* reaction RuCp2* + O* → Ru(cyclo[CCHCHCHCH])(Cp)* + OH* on Ru(0001) precovered with 5.0 O per nm², slab cell with a surface area of 1.59 nm²: optB88-vdW//rev-vdW-DF2 (remark: the same calculation in rev-vdW-DF2 missed its lab check on clean surfaces' barriers; only an estimate, as no saddle converged) E_act vs. separately adsorbed reactants 0.98 eV
* reaction between adsorbed Ir(acac)2 and one oxygen adatom on Ir(211) yielding surface-bound Ir(CH3C(O)CC(CH3)O)(acac) and OH species, acac: acetylacetonate: r2SCAN+rVV10//rev-vdW-DF2 (remark: the same calculation in rev-vdW-DF2 missed its lab check; the barrier may be too low, as DFT didn't follow the whole path; the barrier may be far too high, as the path may not begin at the reactant's lowest pose) E_act vs. separately adsorbed reactants 2.55 eV
* *CHCCH + *O → *CHCC + *OH on Mo(321): optB88-vdW//rev-vdW-DF2 (remark: the same calculation in rev-vdW-DF2 missed its lab check) E_act vs. separately adsorbed reactants 1.43 eV
* H transfer from adsorbed CH3OH to adsorbed acac, giving Hacac* + CH3O*, on Ni(111), Hacac: acetylacetone (enol), acac: acetylacetonate: optB88-vdW//rev-vdW-DF2 (remark: the same calculation in rev-vdW-DF2 missed its lab check) E_act vs. separately adsorbed reactants 0.17 eV
* the reaction CH3CH(CH3)NC(CH3)O* + O* → CH3CH(CH2)NC(CH3)O* + OH* on Co(0001): r2SCAN+rVV10//rev-vdW-DF2 (remark: the same calculation in rev-vdW-DF2 missed its lab check) E_act vs. separately adsorbed reactants 1.47 eV
* surface step HCOOH* + Cl* → HCOO* + HCl* on an Rh(111) slab carrying 6.0 preadsorbed Cl atoms per nm², slab cell with a surface area of 1.01 nm²: RPBE//rev-vdW-DF2 E_act vs. separately adsorbed reactants 1.03 eV, transition-state energy relative to the separately adsorbed products 0.52 eV, transition-state destabilization relative to the clean surface, both energies referenced to the gas (positive = less stable) 1.02 eV
* Si3H8* + Cl* → SiH3SiH2SiH2* + HCl* on Si-terminated NiSi2(111): RPBE//rev-vdW-DF2 E_act vs. separately adsorbed reactants 1.59 eV
* reaction Ni(tmeda)Cl2* + SiI3* → Ni(tmeda)Cl* + SiClI3* on Ni-terminated δ-Ni2Si(100) (axes b < a < c), tmeda: tetramethylethylenediamine: rev-vdW-DF2 (remark: this method missed its lab check; close to its periodic image, so may depend on the cell's size; only an estimate, as no saddle converged; further bonds break past the saddle) E_act vs. separately adsorbed reactants 0.90 eV
* *CH2CO + *O → *CHCO + *OH on W(110): r2SCAN+rVV10//rev-vdW-DF2 (remark: the same calculation in rev-vdW-DF2 missed its lab check) E_act vs. separately adsorbed reactants 1.61 eV
* reaction Ti(N(CH3)2)2Cl2* + Al* → Ti(N(CH3)2)2Cl* + AlCl* on Al-terminated Al3Ti(110): r2SCAN+rVV10//rev-vdW-DF2 (remark: the same calculation in rev-vdW-DF2 missed its lab check; a lower path, on which other bonds change too, may exist) E_act vs. separately adsorbed reactants 0.99 eV
* the reaction Ta(N(CH3)2)(NH)* + H* → Ta(NH)* + HN(CH3)2* on N-terminated ε-TaN(10-11): optB88-vdW//rev-vdW-DF2 (remark: the same calculation in rev-vdW-DF2 missed its lab check; the saddle is only one stage's, and another may be higher; DFT didn't follow the whole path) E_act vs. separately adsorbed reactants 2.11 eV
* TiCl4* + SiH3* → TiCl3* + SiH3Cl* step on the (111) surface of C54-phase TiSi2 with Si termination: r2SCAN+rVV10//rev-vdW-DF2 (remark: the same calculation in rev-vdW-DF2 missed its lab check; further bonds break past the saddle) E_act vs. separately adsorbed reactants 0.39 eV